First-principles data

[DFT (PBEsol)] polar orthorhombic (Pca21) ZrO2 with Sr on 3.12% of the cation sites and compensating vacancies on 1.56% of the O sites, biaxially strained (-3%) (001) film, single Zr31SrO63 SQS, coherent polarization reversal, O-crossing path through Pbcm (cation planes traversed) (remark: the same calculation in r2SCAN+rVV10 missed its lab check; real films switch at far lower fields): intrinsic coercive field from max. dE/dP along the path, forward switching = 15.3 MV/cm, theoretical intrinsic coercivity from the steepest slope of the polarization-reversal path, backward = 17.8 MV/cm
[r2SCAN+rVV10] a-SiOCN containing 11 at.% H (Si40O40N18C10H14 cell), one HCl molecule, at the saddle point of the bottleneck found in one amorphous cell, encircled by 7 Si, 2 N and 5 O atoms, centered 1.75 Å from the closest unperturbed network atom, H and O making the closest contact at 1.84 Å (remark: the glass is a bond-switching model; for the intact gas, which may also react with the glass): net Bader charge on the molecule = 0.00 e, intramolecular bond distance = 1.305 Å, displacement of the most displaced atom of the amorphous host = 1.53 Å, deformation energy of the glass = 1.86 eV
[rev-vdW-DF2//r2SCAN+rVV10] fluorinated rutile SnO2(110), with 4.7 terminal F and 4.7 bridging F per nm², after adsorbing 6.2 HF per nm², removal of one surface atom as SnF4(g), 1.29 nm² cell (remark: not checked against measurements; a rebuilt layer, which a real surface needn't reach; an upper bound; sensitive to the slab's thickness): ΔE_removal at the most favorable site found, with any ligands drawn from the surface = 2.04 eV
[DFT (r2SCAN)] Σ19 (331)[1-10] symmetric tilt grain boundary in rock-salt ZrN (remark: not checked against measurements): work of separation = 3.09 J/m2
[r2SCAN-D4//PBE0-D3(BJ)] the gas-phase reaction As(OtBu)3 → As(OH)(OtBu)2 + Me2C=CH2 (remark: not checked against measurements): enthalpy of activation at 298 K (one step) = 192.9 kJ/mol
[ωB97X-D3(BJ)] gaseous Ni(EtCp)⁺, triplet, cation of: (ethylcyclopentadienyl)nickel (remark: a ground state's spin is unsure): net Hirshfeld charge on the Ni atom = 0.55 e, Hirshfeld charge on the EtCp ligand = 0.45 e, net Hirshfeld spin population at the Ni site = 1.34, Hirshfeld spin population on the ethylcyclopentadienyl ligand = 0.66
[DFT (PBEsol)] PtLaGe (I4_1md), crystal structure from r2SCAN: Sharvin conductance per unit area through the (001) plane = 0.264 ×10¹⁵ S/m², Sharvin conductance per unit area through the (100) plane = 0.328 ×10¹⁵ S/m², Sharvin conductance per unit area through the (110) plane = 0.368 ×10¹⁵ S/m², Sharvin conductance per unit area through the (101) plane = 0.330 ×10¹⁵ S/m², Sharvin conductance per unit area through the (111) plane = 0.366 ×10¹⁵ S/m²
[PBEsol ΔSCF on r2SCAN+rVV10 geometries] bare, unpassivated (0001) surface of the α polymorph of Al2O3, F atom (bonded to Al of the surface) of the adsorbed product of the step MoF6 → MoF5* + F*, at a coverage of 0.73/nm² (remark: its lab check passed, but had no case like this; the product may have lower forms): F 1s core-electron binding energy (CEBE) from the adsorbate-free substrate's vacuum level on a scale anchored to one measured line = 689.04 eV
[DFT (r2SCAN)] beta-silicon nitride, C–O defect pair (CSi–ON), charge 0, Cs symmetry, atom: the defect's O, with 2 Si as neighbours: on-site force constant along the stiffest axis (all other atoms fixed) = 46.5 eV/Å², on-site force constant along the intermediate principal axis (all other atoms fixed) = 16.4 eV/Å², on-site force constant along the softest direction (all other atoms fixed) = 7.61 eV/Å²
[PBE0-D3(BJ)] gas-phase reaction NiBr2 + H2 → NiHBr + HBr (remark: not checked against measurements; the saddle lies below the separated products; oxidative addition wasn't searched): one-step barrier height in enthalpy at 298 K with respect to the free reactants = 117.3 kJ/mol, single-step activation entropy from isolated reactants at T = 298 K, p = 1 bar = -73 J/(mol K)
[DFT (r2SCAN)] CuHf2Si4 (Cmcm), r²SCAN meta-GGA geometry, axes labelled b, a, c from longest to shortest: ρ₀λ product along a (constant mean free path approximation) = 16.2 ×10⁻¹⁶ Ω m², ρ₀λ product along b (constant mean free path approximation) = 51.5 ×10⁻¹⁶ Ω m², c-axis ρ₀λ figure of merit in the constant-mean-free-path approximation = 20.2 ×10⁻¹⁶ Ω m², constant-mean-free-path ρλ (harmonic mean over the three principal axes) = 22.9 ×10⁻¹⁶ Ω m²
[DD-PBE0 on r2SCAN+rVV10 geometries] rutile TiO2 with 2 Ti replaced by Al and 1 oxygen vacancy in a supercell of 8 formula units, SQS, no configurational averaging, zero stress, space group: Cm (remark: not checked against measurements): computed band-gap energy = 3.79 eV
[DFT (r2SCAN)] monoclinic zirconium dioxide, Si-on-Zr substitution (SiZr), lowest-energy configuration for each charge state (remark: the supercell may bias an open shell's anisotropy; not checked against measurements): lowest principal value of the force dipole tensor at defect charge q = +1, Fermi level at the top of the valence band (positive when it dilates the crystal) = -11.6 eV, second-largest principal value of the elastic dipole tensor Pij at q = +1 with the Fermi level at the valence band edge (positive sign for expansion) = 7.1 eV, largest elastic dipole eigenvalue at charge +1, Fermi energy at the valence-band maximum (positive if the lattice expands) = 16.8 eV
[hybrid DFT (HSE06)] oxygen vacancy in amorphous indium–gallium oxide (In:Ga atomic ratio 3:1), simulation cell of 180 atoms, sample ID 1, Fermi level at the conduction band bottom, energies vs. ½O2 (remark: a learned potential made the glass; not checked against measurements; corrected for the glass's own relaxation): minimum formation energy among the sites for charge 0 = 2.24 eV
[RPBE on rescaled PBEsol geometries] CoAl (cobalt aluminide) (Pm-3m), free-standing 0.85 nm diameter [110] nanowire, 20-atom Al10Co10 repeat unit, axial transport at 300 K (remark: not checked against measurements): ballistic conductance for a Fermi level shift of -0.2 eV = 3.95 G₀, ballistic conductance for a Fermi level shift of -0.1 eV = 4.89 G₀, ballistic conductance for a Fermi level shift of +0.1 eV = 4.58 G₀, ballistic conductance for a Fermi level shift of +0.2 eV = 4.58 G₀
[DFT (r2SCAN)] amorphous In-Zn-O with In:Zn = 2:1, O atom (bonded to 3 In and 1 Zn; 3.11 Å from the defect) at an O vacancy (charge +2; the missing O was bonded to 3 In and 1 Zn; nearest metals Zn at 1.9 Å, In at 2.3 Å, In at 2.6 Å, In at 2.7 Å and In at 3.2 Å) (remark: not checked against measurements; a learned potential made the glass; without the cell's charged background, about 0.2 eV higher per unit of positive charge; with the core hole its sign may differ): initial-state O 1s core-level shift (CLS) from the mean O binding energy in the defect-free film = -0.07 eV, initial-state oxygen 1s core-electron binding energy minus that of the same atom without the defect = 0.00 eV
[r2SCAN-D4/SMD//B3LYP-D4] Si–N bond cleavage in Si(NH2)3-N(CH3)SiH3 (a cluster model of SiCN) by HF2⁻ in aqueous solution, 1 M etchant, 3 more waters treated explicitly, associative channel (remark: this method missed its lab check; probably overstates the barrier, as another protonated group would leave first; ωB97M-V's Si-N barriers are far below those from measured etch rates): Gibbs free energy of activation ΔG‡ at 25 °C for the greatest climb from the reactants or any previously reached minimum = 57.7 kJ/mol, common logarithm of the transition-state theory (TST) rate per bond per second in 1 molar etchant at 25 °C = 2.7
[HSE06+rVV10 on r2SCAN+rVV10 geometries] Mn/GaS monolayer with one upper-face S monovacancy (one Mn atom, no substrate) (remark: the same calculation in r2SCAN+rVV10 missed its lab check): maximum binding energy over all sites, relative to the free atom (positive = bound) = 2.02 eV, ETS − E_free atom for penetration through the sheet = 0.26 eV, ΔE at the most stable site, relative to an adatom on the defect-free sheet = -2.06 eV, energy at the through-sheet saddle point with respect to an adatom on the defect-free sheet = 0.22 eV
[r2SCAN-D4//ωB97X-D3(BJ)] gas-phase formation of Al(SiH3)(CH3)2 and SiH3CH3 from Al(CH3)3 and Si2H6 by silylation (remark: not checked against measurements): enthalpy barrier at 298 K with respect to the free reactants on the singlet potential energy surface = 109.5 kJ/mol
[optB88-vdW on rev-vdW-DF2 geometries] clean ruthenium (0001) surface, ordered monolayer of the amine C6H7N (R-NH2 → RNH2*, R = phenyl), 3.97 molecules/nm², 2 per cell (remark: not checked against measurements; noisy by about 0.05 eV): substrate workfunction (WF) before SAM deposition = 5.32 eV
[r2SCAN+SOC + a Boltzmann size-effect model] AuCu3-type Pd3Sc, grain-boundary-free, perfectly rough surfaces (p = 0), orientationally averaged (remark: not checked against measurements; its bulk resistivity comes from a calculation that missed its lab check): 295 K resistivity of a square nanowire, 5 nm × 5 nm cross-section = 40.1 micro-ohm cm, 295 K resistivity of a square nanowire, 10 nm × 10 nm cross-section = 26.5 micro-ohm cm, 295 K resistivity of a square nanowire, 20 nm × 20 nm cross-section = 19.3 micro-ohm cm, 295 K resistivity of a square nanowire, 50 nm × 50 nm cross-section = 14.7 micro-ohm cm
[r2SCAN molecular dynamics] initially clean Cu(111) with 1.5 Cl atoms added per nm², recoil ejection of CuCl from the surface, kick along the outward normal to the group CuCl as a whole with ligands that it shared with its neighbours, which has 9 Cu-Cu and 2 Cl-Cu bonds to the surface and whose Cu lies 1.84 Å below the highest atom, 0.66 nm² cell at 0 K, one trajectory after a recoil of 4.85 eV: Ek of CuCl normal to the surface (t = 16.97 fs) = 4.27 eV, Ek of CuCl normal to the surface (t = 35.24 fs) = 3.47 eV, Ek of CuCl normal to the surface (t = 57.7 fs) = 2.60 eV, Ek of CuCl normal to the surface (t = 81.33 fs) = 1.84 eV, Ek of CuCl normal to the surface (t = 110.09 fs) = 1.16 eV, Ek of CuCl normal to the surface (t = 150.28 fs) = 0.64 eV
[HSE06 on r2SCAN geometries] amorphous InGaZnO4 (a-InGaZnO4), O atom (bonded to 2 In and 1 Ga; 3.59 Å from the defect) at an O vacancy holding two H (charge +2; as one H on metal and a hydroxyl; the missing O was bonded to 3 In and 1 Zn; nearest metals In at 1.8 Å, Zn at 2.0 Å, In at 2.4 Å, In at 2.6 Å and Ga at 3.5 Å) (remark: such values missed their lab check; a learned potential made the glass; includes a lasting rearrangement of the glass): nuclear quadrupole coupling constant C_Q of ¹⁷O = 6.02 MHz
[hybrid DFT (HSE06)] GaAs (gallium(III) arsenide), Au interstitial (Au(i)): r_min(Au–Ga), charge state q = +1 = 2.52 Å, r_min(Au–As), charge state q = -1 = 2.39 Å
[DFT-LDA] perovskite phase of SrTiO3, pseudomorphic (110) film on SrRuO3, Cc symmetry (remark: not checked against measurements): deformation energy vs. the unstressed lattice = 1.3 meV per formula unit, mean in-plane stress σ∥ (tension positive) = 0.6 GPa, applied in-plane strain ε∥ (biaxial, tensile > 0) = 0.28 %
[PBE0-D3(BJ)//ωB97X-D3(BJ)] gas-phase dissociation tBuSH → tBu + SH, parent molecule: tert-butanethiol (remark: not checked against measurements): BDE at 0 K = 2.90 eV
[scalar-relativistic CCSD(T)] argon–osmium neutral-atom pair in isolation, lowest state found, referenced to the free atoms (remark: not checked against measurements): interaction energy ΔE_int at 0.5 Å = 1852.7 eV, interaction energy ΔE_int at 0.6 Å = 1027.1 eV, interaction energy ΔE_int at 0.7 Å = 606.2 eV, interaction energy ΔE_int at 0.8 Å = 366.2 eV, interaction energy ΔE_int at 0.9 Å = 224.7 eV
[rev-vdW-DF2//r2SCAN+rVV10] amorphous Ta2O5 surface with an OH density of 4.7 nm⁻², tetrakis(dimethylamido)hafnium adsorbed on a full inhibitor layer of trimethoxy(propyl)silane (bound by Si(nPr)(OMe)3 + H* → SiC5H13O2* + CH4O; 1.6 per nm²), 1.27 nm² supercell (remark: not checked against measurements; one patch of a glass that a learned potential made; the slab has a lower form): non-dissociative adsorption energy (negative if bound) = -0.79 eV
[RPBE//r2SCAN+rVV10] bare W(110), inhibitor layer of butyltrihydroxysilane (bound by Si(nBu)(OH)3 → SiC4H11O3* + ½ H2), 1.48 nm² cell (remark: r2SCAN+rVV10 missed its lab check on layers' densities and losses; its electronic state is in doubt): areal density at saturation (limit: no sites left, or further molecules bound more than 1.6 eV less strongly than the first) = 4.7 molecules per nm²
[harmonic transition-state theory on r2SCAN+rVV10//rev-vdW-DF2] reaction Mo(Cp)* → Mo* + (Cp)* on Mo(111) (remark: the same calculation in rev-vdW-DF2 missed its lab check on barriers; DFT didn't follow the whole path): log10 kf(200 °C) in s⁻¹ = 0.3, log10 kf(300 °C) in s⁻¹ = 2.4, log10 kf(400 °C) in s⁻¹ = 3.9, 300 °C reverse rate constant per site at unit coverages, log10(k/s⁻¹) = 7.6
[DFT (r2SCAN)] non-crystalline In–Ga–Zn oxide with [In]:[Ga]:[Zn] = 3:1:1, O atom (bonded to 3 In; 3.69 Å from the defect) at an O vacancy (charge +2; the missing O was bonded to 4 In; nearest metals In at 2.4 Å, Ga at 2.4 Å, In at 2.6 Å, In at 2.7 Å and In at 2.7 Å) (remark: such values missed their lab check; a learned potential made the glass; the structure isn't a minimum in HSE06): nuclear quadrupole coupling constant C_Q of ¹⁷O = 5.65 MHz, asymmetry parameter η of the electric field gradient tensor = 0.74
[ωB97X-D3(BJ)] gaseous AlH2(OMe)⁺, doublet, cation of: dihydrido(methoxo)aluminium: Al–H distance (center to ligand) = 1.556 Å, Al–O distance = 1.820 Å, H–Al–H angle = 147 deg, hydrogen–aluminum–oxygen angle = 106 deg